First-principles data

[r2SCAN+U] CrSbO₄ in Cmmm, for T = 600 K: median speed of heat-carrying phonons along the lowest-κ direction = 2.8 km s⁻¹, median τ_ph (heat carriers, lowest-κ direction) = 8.7 ps
[r2SCAN+U] Ag₂CuMnO₄ in P2/m, for T = 300 K: median speed of heat-carrying phonons along the lowest-κ direction = 1.8 km s⁻¹, median τ_ph (heat carriers, lowest-κ direction) = 7.8 ps